C13H8F2O [C2/c] was studied in r²SCAN+rVV10, where its fluorine 2p occupation number per atom equals 5.3 and its F 2p-band center vs. VBM (occupied states) equals -5.63 eV. Ag3Mg(AsO4)2 [No. 1] was studied in DFT (r2SCAN), where its silver 4d occupation number per atom equals 9.7, its Ag 4d-band center vs. VBM (occupied states) equals -2.06 eV, its arsenic 4s occupation number per atom equals 0.5, its As 4s-band center vs. VBM (occupied states) equals -9.16 eV, its arsenic 4p occupation number per atom equals 1.2 and its As 4p-band center vs. VBM (occupied states) equals -5.48 eV. Within DFT (r2SCAN), PuOsB2 [Pnma] is found to have a boron 2p occupation number per atom of 2.3 and a barycentre of the filled part of the B 2p band referenced to the Fermi energy of -4.30 eV. Within DFT (r2SCAN), Zr6AuBi [No. 139] is found to have a zirconium 4d occupation number per atom of 3.1, a barycentre of the filled part of the Zr 4d band referenced to the Fermi energy of -1.27 eV, a gold 5d occupation number per atom of 9.5, a barycentre of the filled part of the Au 5d band referenced to the Fermi energy of -4.86 eV, a bismuth 6s occupation number per atom of 1.6 and a barycentre of the filled part of the Bi 6s band referenced to the Fermi energy of -11.68 eV. MnFe7(PO4)8 [No. 6] was studied in r²SCAN+U, where its manganese 3d occupation number per atom equals 4.9, its Mn 3d-band center vs. VBM (occupied states) equals -3.24 eV, its iron 3d occupation number per atom equals 5.6, its Fe 3d-band center vs. VBM (occupied states) equals -5.87 eV, its phosphorus 3p occupation number per atom equals 1.0 and its P 3p-band center vs. VBM (occupied states) equals -5.28 eV. Zr2Ir3Ga [P63/mmc] was studied in DFT (r2SCAN), where its zirconium 4d occupation number per atom equals 2.9, its barycentre of the filled part of the Zr 4d band referenced to the Fermi energy equals -2.84 eV, its iridium 5d occupation number per atom equals 8.0, its barycentre of the filled part of the Ir 5d band referenced to the Fermi energy equals -3.31 eV, its gallium 4s occupation number per atom equals 1.1 and its barycentre of the filled part of the Ga 4s band referenced to the Fermi energy equals -7.91 eV. Mg2Pt3CuSi4 [No. 115] was studied in DFT (r2SCAN), where its platinum 5d occupation number per atom equals 9.0, its barycentre of the filled part of the Pt 5d band referenced to the Fermi energy equals -4.79 eV, its copper 3d occupation number per atom equals 9.7, its barycentre of the filled part of the Cu 3d band referenced to the Fermi energy equals -3.73 eV, its silicon 3p occupation number per atom equals 3.1 and its barycentre of the filled part of the Si 3p band referenced to the Fermi energy equals -4.41 eV. Within DFT (r2SCAN), Hf2AsN [No. 194] is found to have a hafnium 5d occupation number per atom of 2.7, a barycentre of the filled part of the Hf 5d band referenced to the Fermi energy of -3.60 eV, an arsenic 4s occupation number per atom of 1.5, a barycentre of the filled part of the As 4s band referenced to the Fermi energy of -11.86 eV, an arsenic 4p occupation number per atom of 3.7 and a barycentre of the filled part of the As 4p band referenced to the Fermi energy of -3.69 eV. Within DFT (r2SCAN), MgPtAu2 [P4/mmm] is found to have a platinum 5d occupation number per atom of 9.3, a barycentre of the filled part of the Pt 5d band referenced to the Fermi energy of -2.95 eV, a gold 5d occupation number per atom of 9.7 and a barycentre of the filled part of the Au 5d band referenced to the Fermi energy of -4.88 eV. Ti12InGa3 [Pmmm] was studied in DFT (r2SCAN), where its titanium 3d occupation number per atom equals 2.9, its barycentre of the filled part of the Ti 3d band referenced to the Fermi energy equals -1.30 eV, its indium 5s occupation number per atom equals 1.2, its barycentre of the filled part of the In 5s band referenced to the Fermi energy equals -6.56 eV, its indium 5p occupation number per atom equals 2.8 and its barycentre of the filled part of the In 5p band referenced to the Fermi energy equals -2.52 eV. Within DFT (r2SCAN), Mn2NiZnN [No. 123] is found to have a manganese 3d occupation number per atom of 5.6, a barycentre of the filled part of the Mn 3d band referenced to the Fermi energy of -3.08 eV, a nickel 3d occupation number per atom of 8.8, a barycentre of the filled part of the Ni 3d band referenced to the Fermi energy of -1.96 eV, a zinc 3d occupation number per atom of 10 and a barycentre of the filled part of the Zn 3d band referenced to the Fermi energy of -7.52 eV. Within DFT (r2SCAN), Y5Mg4Au [No. 123] is found to have an yttrium 4d occupation number per atom of 2.4, a barycentre of the filled part of the Y 4d band referenced to the Fermi energy of -1.28 eV, a gold 5d occupation number per atom of 9.6 and a barycentre of the filled part of the Au 5d band referenced to the Fermi energy of -5.01 eV. Ag6Ga5 [No. 12] was studied in DFT (r2SCAN), where its silver 4d occupation number per atom equals 9.8, its barycentre of the filled part of the Ag 4d band referenced to the Fermi energy equals -5.27 eV, its gallium 4s occupation number per atom equals 1.3, its barycentre of the filled part of the Ga 4s band referenced to the Fermi energy equals -6.15 eV, its gallium 4p occupation number per atom equals 2.2 and its barycentre of the filled part of the Ga 4p band referenced to the Fermi energy equals -3.86 eV. TlCuUTe4 [No. 11] was studied in r²SCAN+rVV10, where its thallium 6s occupation number per atom equals 1.9, its barycentre of the filled part of the Tl 6s band referenced to the Fermi energy equals -4.85 eV, its thallium 6p occupation number per atom equals 1.1, its copper 3d occupation number per atom equals 9.7, its barycentre of the filled part of the Cu 3d band referenced to the Fermi energy equals -2.61 eV and its uranium 6d occupation number per atom equals 2.7. Within DFT (r2SCAN), Ca6N3I2Cl [No. 164] is found to have a nitrogen 2p occupation number per atom of 4.9, a N 2p-band center vs. VBM (occupied states) of -0.43 eV, an iodine 5p occupation number per atom of 5.7, an I 5p-band center vs. VBM (occupied states) of -2.97 eV, a chlorine 3p occupation number per atom of 5.8 and a Cl 3p-band center vs. VBM (occupied states) of -4.76 eV. L21 Co2NbGa was studied in DFT (r2SCAN), where its cobalt 3d occupation number per atom equals 7.8, its barycentre of the filled part of the Co 3d band referenced to the Fermi energy equals -2.16 eV, its niobium 4d occupation number per atom equals 4.3, its barycentre of the filled part of the Nb 4d band referenced to the Fermi energy equals -3.05 eV, its gallium 4s occupation number per atom equals 1.1 and its barycentre of the filled part of the Ga 4s band referenced to the Fermi energy equals -7.78 eV. Within DFT (r2SCAN), Au8Zn5Ga [No. 82] is found to have a gallium 4p occupation number per atom of 2.5 and a barycentre of the filled part of the Ga 4p band referenced to the Fermi energy of -3.92 eV. YAuAl [No. 189] was studied in DFT (r2SCAN), where its yttrium 4d occupation number per atom equals 2.1, its barycentre of the filled part of the Y 4d band referenced to the Fermi energy equals -2.49 eV, its gold 5d occupation number per atom equals 9.5, its barycentre of the filled part of the Au 5d band referenced to the Fermi energy equals -5.43 eV, its aluminum 3p occupation number per atom equals 2.5 and its barycentre of the filled part of the Al 3p band referenced to the Fermi energy equals -2.77 eV. Within DFT (r2SCAN), Ti3Ir2Si3 [No. 63] is found to have a titanium 3d occupation number per atom of 2.9, a barycentre of the filled part of the Ti 3d band referenced to the Fermi energy of -1.91 eV, an iridium 5d occupation number per atom of 8.1, a barycentre of the filled part of the Ir 5d band referenced to the Fermi energy of -3.83 eV, a silicon 3p occupation number per atom of 3.0 and a barycentre of the filled part of the Si 3p band referenced to the Fermi energy of -4.20 eV. BaSrMgPd [No. 160] was studied in r²SCAN+rVV10, where its barium 5p occupation number per atom equals 6.0, its barycentre of the filled part of the Ba 5p band referenced to the Fermi energy equals -14.49 eV, its palladium 4d occupation number per atom equals 9.7 and its barycentre of the filled part of the Pd 4d band referenced to the Fermi energy equals -3.01 eV. Within DFT (r2SCAN), Ba3In2O4S2 [No. 139] is found to have a barium 5p occupation number per atom of 5.9, a Ba 5p-band center vs. VBM (occupied states) of -11.07 eV, an indium 5s occupation number per atom of 0.7, an In 5s-band center vs. VBM (occupied states) of -5.19 eV, an indium 5p occupation number per atom of 0.9 and an In 5p-band center vs. VBM (occupied states) of -3.11 eV. Within r²SCAN+rVV10, RhAuBi3 [No. 14] is found to have a bismuth 6p occupation number per atom of 3.1 and a barycentre of the filled part of the Bi 6p band referenced to the Fermi energy of -3.07 eV. Within DFT (r2SCAN), Ba2Pt4ZnSn3 [P-4m2] is found to have a barium 5p occupation number per atom of 6.0, a barycentre of the filled part of the Ba 5p band referenced to the Fermi energy of -13.41 eV, a platinum 5d occupation number per atom of 9.2, a barycentre of the filled part of the Pt 5d band referenced to the Fermi energy of -3.15 eV, a zinc 3d occupation number per atom of 10 and a barycentre of the filled part of the Zn 3d band referenced to the Fermi energy of -7.20 eV. Within r²SCAN+rVV10, C14H15BrN2O [P-1] is found to have a carbon 2p occupation number per atom of 2.8, a C 2p-band center vs. VBM (occupied states) of -5.22 eV, a hydrogen 1s occupation number per atom of 0.7, a H 1s-band center vs. VBM (occupied states) of -5.72 eV, an oxygen 2p occupation number per atom of 4.7 and an O 2p-band center vs. VBM (occupied states) of -3.00 eV.